First-principles data

| crystal | symmetry | case | theory | remark | result |
|---|---|---|---|---|---|
| hydroxyl-terminated alpha-Al2O3(1-102) with 4.1 terminal and 4.1 bridging OH groups per square nanometer | - | surface Al atom (bonded to 5 O, and to Cl of the adsorbate; 1.6 Å below the adsorbate-free surface's top heavy atom) beside reacted SiCl4 (split into Cl3Si (on O) and Cl (on Al)), coverage 0.82 per nm² | r²SCAN ΔSCF on r²SCAN+rVV10 geometries | its lab check passed, but had no case like this; other products may be lower | XPS chemical shift of Al 2p3/2 from the substrate component 0.30 eV; initial-state contribution to the Al 2p3/2 core-level shift relative to the substrate peak 0.24 eV; final-state (screening) contribution to the Al 2p3/2 binding energy shift from the substrate line 0.06 eV |
| cubic tantalum carbide TaC | Fm-3m | vacancy-mediated migration of Os, on Ta's site, paired with a vacancy of Ta | RPBE on r²SCAN geometries | the same calculation in r2SCAN missed its lab check | Q at fixed vacancy concentration 4.21 eV |
| reaction Rh(hfac)(CO)2* + O* → Rh(CO)2* + CF3C(O)2CHC(CF3)O* on Rh(111) precovered with 7.6 O per nm² | - | 1.57 nm² cell, hfac: hexafluoroacetylacetonate | rev-vdW-DF2 | this method missed its lab check on clean surfaces' barriers; the layer rearranges into a higher form than its reference, and a lower one may exist; the layer has a lower arrangement that the search missed; the search may have missed a lower arrangement of the layer; the barrier may be too low, as DFT didn't follow the whole path; DFT didn't follow the whole path | energy barrier measured from the isolated adsorbed reactants 1.86 eV |
| SiO2(101) (α-cristobalite, 4.9 single silanols/nm²) | - | band of the bend of OH bonded to Si (mixed with the Si-O stretch of OH bonded to Si; motion of the slab's own bonds; one mode per cell) at the reacting site before the step O-H* + SiH2I2 → O-SiH2I* + HI, 1.6 nm² cell | DFT-PBEsol | not checked against measurements; rough, from few k-points | IR band intensity per simulation cell (sum over both field directions parallel to the surface) 110 km/mol |